First-principles data

* In2Al3P5 (#160), -0.75% biaxial strain in the (10-10) plane: r2SCAN lattice constant c 48.63 Å, density 3.471 g/cm³, mean distance to the nearest neighbour 2.400 Å, shortest distance from P to its first shell of neighbours 2.342 Å, longest distance from P to its first shell of neighbours 2.545 Å, strain normal to the (10-10) plane 0.526 %
* MgPdAu6 (#139): PBEsol (remark: without LO-TO splitting) highest zone-center phonon 259 cm⁻¹